First-principles data

Formula; Case; Theory; Remark; Result
α-cristobalite SiO2(101) terminated by 4.9 non-geminal single silanol groups per nm²; "reaction O-MoCl2(OH)2* + H2O → O-MoCl(OH)3* + HCl (co-reactant's ligand exchange; following O-H* + MoCl5 → O-MoCl4* + HCl and then O-MoCl4* + H2O → O-MoCl3(OH)* + HCl and then O-MoCl3(OH)* + H2O → O-MoCl2(OH)2* + HCl; the grafted Mo is bonded to one O of the surface), 1.63 nm² surface cell"; RPBE//r2SCAN+rVV10; not checked against measurements; "adsorption energy before reaction (negative if bound) -0.23 eV; reaction energy (from the separated reactants to the separated products, at the best site found) 0.26 eV"
Si(100)(2×1)-H, one H atop each dimer atom; "etch step (*Si)2SiF2 + HCl(g) → (*Si)SiClF2 + *SiH (HCl breaking the Si-Si back bond; once the site has reacted with 1 HF), 1.18 nm² surface cell"; HSE06-D3(BJ)//r2SCAN+rVV10; not checked against measurements; "adsorption energy before reaction (negative if bound) -0.24 eV; reaction energy (from the separated reactants to the product) -0.65 eV"